DFT results

Task: estimate the transition-state theory on HSE06-D3(BJ)//r²SCAN+rVV10 result for Mo(CO)6 adsorbed on a full inhibitor layer of CF3COOH (bound by CF3COOH + NH2* → C2O2F3* + NH3; 3.4 per nm²) on a-Si3N4 slab terminated by NH2 (4.3 nm⁻²) and NH (4.3 nm⁻²) (cell footprint 1.16 nm²) (remark: not checked against measurements; one patch of a glass that a learned potential made; the slab has a lower form; with estimated vibrations).
Answer: Arrhenius desorption activation energy of the intact molecule at 250 °C 0.37 eV, log10 k_des (k_des in s⁻¹) for desorption of the intact molecule at 150 °C 12.0 and log10 k_des (k_des in s⁻¹) for desorption of the intact molecule at 250 °C 12.9

Task: estimate the RPBE result for the jump of one matrix scandium atom into an adjacent vacant scandium site in Al2Sc intermetallic (Fd-3m) (hop length 3.27 Å, hop vector (0.25, 0.25, 0.25) in units of the lattice vectors a, b, c) (remark: not checked against measurements).
Answer: activation barrier for the jump 0.83 eV

Task: estimate the transition-state theory on r²SCAN+rVV10 result for the reaction O-H* + O-MoF5* → (O)2MoF4* + HF (later ligand exchange; following O-H* + MoF6 → O-MoF5* + HF; the grafted Mo is bonded to one O and one OH of the surface) on OH-covered a-InGaZnO4 with 6.9 OH nm⁻² (cell cross-section 1.16 nm² parallel to the surface) (remark: this method missed its lab check on barriers; one patch of a glass that a learned potential made).
Answer: log10 of the rate constant in s⁻¹ at 100 °C 1.3, log10 of the rate constant in s⁻¹ at 200 °C 3.8, log10 of the rate constant in s⁻¹ at 300 °C 5.5 and log10 of the rate constant in s⁻¹ at 400 °C 6.6

Task: estimate the PBE0-D3(BJ) result for the gas-phase reaction SnCl4(thf) → SnCl4 + THF (thf: tetrahydrofuran).
Answer: initial-state Sn-O bond length for the ligand that is lost 2.364 Å, cumulative Wiberg-Mayer bond order of the leaving ligand to the remaining fragment 0.23, relaxed bond stiffness (inverse compliance) of the bond being cleaved 40 N/m, q_Bader(LG), reactant (LG = leaving group) 0.06 e and unrelaxed electronic dissociation energy 93 kJ/mol